Simulation summary

Calculations on the asymmetric 38.2° tilt grain boundary about [111], (0 1 -1)/(-5 8 -3) in fcc Rh with r²SCAN yield an excess volume per area of 0.31 Å and a shortest Rh-Rh distance of 2.48 Å.